DFT results

PET-MAD-S 1.6 (machine-learned potential) gives ordered Hg0.5Zn0.5S (space group Pna2_1) (+1% equibiaxial strain in (001)) (remark: without LO-TO splitting) a highest phonon wavenumber at q = 0 (without LO–TO splitting) of 314 cm⁻¹.